DFT results

When NaTlSb2S4 [#12] is calculated with GGA-PBEsol, the calculated density is 5.218 g/cm3, the mean nearest-neighbour distance is 2.698 Å, the a is 13.88 Å, the b lattice parameter is 3.961 Å, the lattice parameter c is 7.051 Å and the interaxial angle β in the conventional cell is 100.5 degrees.